{"compound": "tetragonal Hf4Fe", "space_group": "I4/m", "method": "PBEsol", "volume [Å³ per atom]": 19}
{"compound": "Mg2SeCl2", "space_group": "P-3m1", "method": "LDA", "volume [Å³ per atom]": 21}
{"compound": "LaAgOSe", "space_group": "P4/nmm", "method": "r2SCAN", "volume [Å³ per atom]": 20}
{"compound": "monoclinic Y2TaNbO8", "space_group": "C2", "method": "PBEsol", "volume [Å³ per atom]": 12}